DFT-r2SCAN predicts that beta-ZnPd (No. 123) has a calculated density of 10.25 g/cc, an energy above the convex hull of competing phases of -69 meV/atom, an atomization energy per atom of 3.38 eV/atom and a DOS(EF) of 0.20 per eV per atom.